Computed values

crystal & symmetry & case & lab value & functional & remark & result \\
\hline
C13H6Se12 & P-1, #2 & - & - & HSE06+D3(BJ) & - & calculated min. direct gap 1.578 eV \\
C2N2Se & Cmce & at 8 GPa & - & r2SCAN+rVV10 & - & calculated bandgap energy 2.9 eV \\
Hf4ZrSe8Te2 & P3m1, #156 & at 4 GPa & - & r2SCAN+rVV10 & - & length of lattice vector a 3.723 Å; lattice parameter c 30.02 Å; ρ_calc 7.795 g cm⁻³; mean nearest-neighbour distance 2.672 Å; shortest Hf–neighbor distance in the first coordination shell 2.624 Å; first-shell Hf bond distance (max.) 2.846 Å \\
AuCuBr6 & R-3, #148 & -2% biaxial strain in the (0001) plane & - & GAM & - & strain energy per atom 1.441 meV atom⁻¹; average in-plane stress (tensile positive) -0.276 GPa \\
C4H12Pb & Pnma, #62 & - & - & HISS & - & calculated min. direct gap 5.928 eV; hole effective mass (harmonic mean over directions) 4.402 mₑ \\
UPdSb2 & P4/nmm, #129 & +3% biaxial strain in the (001) plane, other dimensions held & - & r2SCAN & - & N(E) within ~0.4 eV of E_F 0.690 states/eV per atom; maximum atom-resolved spin moment 2.394 Bohr magnetons \\
Li2PbSnS2Se2 & P2, #3 & P2 order with 44% unlike pairs & - & r2SCAN & doubtful & effective mass of electrons 0.35 mₑ \\
LaFeGa3 & I4mm, #107 & - & - & MS-B86bl & - & N(E) within ~0.2 eV of E_F 0.474 states/eV per atom; spin polarization near E_F -26.37 %; maximum atom-resolved spin moment 2.489 Bohr magnetons \\
C3H9ClSn & P21/m, #11 & - & - & HSE06+D3 & doubtful & hole effective mass (harmonic mean over directions) 3.525 mₑ \\
MnNi3 & I4/mmm, #139 & - & MnNi3 (Cu3Au type, Pm-3m): saturation moment per atom 1.1 μB (0 K, ordered state) & r2SCAN & - & total magnetic moment per atom 1.4 μB per atom \\
germanium selenide (GeSe) & P63/mmc, #194 & +2.4% biaxial strain in the (10-10) plane, other dimensions held & - & HSE06 & - & N(E) within ~0.2 eV of E_F 0.036 states/eV per atom; strain energy per atom 11.19 meV atom⁻¹; average in-plane stress (tensile positive) 3.167 GPa \\
Mn4VPtC2 & Immm, #71 & - & - & PBEsol & - & atomic volume 10 Å^3/atom \\
Na2BePbP2 & P3m1, #156 & -1% biaxial strain in the (0001) plane & - & PET-OMAD-S (machine-learned potential) & - & atomic volume 21 Å^3/atom \\
Y2SSe2 & C2/m, #12 & - & - & HSE06 & - & calculated bandgap energy 2.2 eV \\
In2AlP2Sb & P-3m1 & - & - & HSE06 & - & atomic volume 21 Å^3/atom \\
GaAl5SbAs5 & Pmm2, #25 & +3% shear strain between [100] and [010] & - & r2SCAN & - & calculated min. direct gap 1.288 eV \\